r2SCAN gives tetragonal Zr3Rh (P4/mmm, #123) a nearest neighbours (Zr–Rh) of 2.84 Å and a nearest neighbours (Zr–Zr) of 3.13 Å. r2SCAN gives tetragonal NiIr (I41/amd, #141) a nearest neighbours (Ni–Ir) of 2.57 Å. r2SCAN+rVV10 gives monoclinic silicon disulfide (P21/c, #14) a nearest neighbours (Si–S) of 2.12 Å. r2SCAN gives La5AgSn3 (P63/mcm) a nearest neighbours (La–Ag) of 3.20 Å, a nearest neighbours (La–Sn) of 3.30 Å and a nearest neighbours (La–La) of 3.46 Å. r2SCAN+rVV10 gives C9H11NO5 (P21) a nearest neighbours (C–H) of 1.09 Å, a nearest neighbours (C–O) of 1.21 Å and a nearest neighbours (C–N) of 1.36 Å. r2SCAN gives rhombohedral ScMoN2 (R-3m, #166) a nearest neighbours (Mo–N) of 2.19 Å and a nearest neighbours (Sc–N) of 2.19 Å. r2SCAN gives trigonal BaSrH3Br (P3m1, #156) a nearest neighbours (Sr–H) of 2.44 Å, a nearest neighbours (Ba–H) of 2.53 Å, a nearest neighbours (H–H) of 2.69 Å and a nearest neighbours (Sr–Br) of 3.32 Å. r2SCAN gives tetragonal MgNi4Al8 (I4/mmm, #139) a nearest neighbours (Ni–Al) of 2.47 Å and a nearest neighbours (Mg–Al) of 2.87 Å. r2SCAN+rVV10 gives Pd3IrSe8 (R-3m) a nearest neighbours (Ir–Se) of 2.48 Å and a nearest neighbours (Pd–Se) of 2.50 Å. r2SCAN+rVV10 predicts that C8H15Cl3HgN2 (Cc) has a nearest neighbours (H–C) of 1.08 Å, a nearest neighbours (N–C) of 1.33 Å and a nearest neighbours (Hg–Cl) of 2.44 Å. r2SCAN gives tetragonal SrYIn (I4/mmm, #139) a nearest neighbours (Y–In) of 3.16 Å and a nearest neighbours (Sr–In) of 3.36 Å. r2SCAN+rVV10 gives acetic acid (C2H4O2) (Pna21, #33) a nearest neighbours (H–O) of 1.01 Å, a nearest neighbours (C–H) of 1.09 Å and a nearest neighbours (C–O) of 1.23 Å. r2SCAN predicts that tetragonal ordered TiIn0.75Ga0.25 (P4/mmm, #123) has a nearest neighbours (Ti–Ga) of 2.77 Å, a nearest neighbours (In–In) of 2.94 Å and a nearest neighbours (Ti–Ti) of 2.94 Å. r2SCAN predicts that tetragonal AuGaAl (P42/mmc, #131) has a nearest neighbours (Au–Al) of 2.61 Å and a nearest neighbours (Au–Ga) of 2.61 Å. r2SCAN gives Sn8O5(PO4)2 (C2/m) a nearest neighbours (P–O) of 1.54 Å and a nearest neighbours (Sn–O) of 2.10 Å. r2SCAN predicts that YPt4Ge12 (Im-3) has a nearest neighbours (Pt–Ge) of 2.49 Å and a nearest neighbours (Y–Ge) of 3.31 Å. r2SCAN predicts that Mg6Cu16Si7-type Zr6Ni16Ge7 has a nearest neighbours (Ni–Ge) of 2.36 Å and a nearest neighbours (Zr–Ni) of 2.79 Å. r2SCAN predicts that tetragonal Sc2ZrAuN (P4/mmm, #123) has a nearest neighbours (Sc–N) of 2.18 Å, a nearest neighbours (Zr–N) of 2.23 Å and a nearest neighbours (Zr–Au) of 3.09 Å. r2SCAN gives γ-Ni2Zn11 a nearest neighbours (Ni–Zn) of 2.52 Å and a nearest neighbours (Zn–Zn) of 2.56 Å. r2SCAN predicts that orthorhombic ordered BaMg0.75Zn0.25 (Pmm2, #25) has a nearest neighbours (Mg–Zn) of 3.01 Å, a nearest neighbours (Mg–Mg) of 3.10 Å, a nearest neighbours (Ba–Zn) of 3.45 Å and a nearest neighbours (Ba–Mg) of 3.55 Å. r2SCAN predicts that hexagonal Ba4SrAl6 (P-6m2, #187) has a nearest neighbours (Al–Al) of 2.71 Å, a nearest neighbours (Ba–Al) of 3.50 Å and a nearest neighbours (Sr–Al) of 3.50 Å. r2SCAN+rVV10 gives Ba2TiSe2S2 (I4/mmm) a nearest neighbours (Ti–S) of 2.39 Å, a nearest neighbours (Ti–Se) of 2.62 Å and a nearest neighbours (Ba–Se) of 3.25 Å. r2SCAN+rVV10 predicts that triclinic C15H14BrNO3 (P-1, #2) has a nearest neighbours (C–H) of 1.08 Å, a nearest neighbours (C–N) of 1.15 Å, a nearest neighbours (C–O) of 1.35 Å, a nearest neighbours (C–C) of 1.37 Å and a nearest neighbours (C–Br) of 1.90 Å. r2SCAN predicts that orthorhombic Sr3In2Sn (Cmmm, #65) has a nearest neighbours (Sr–In) of 3.43 Å and a nearest neighbours (Sr–Sn) of 3.44 Å.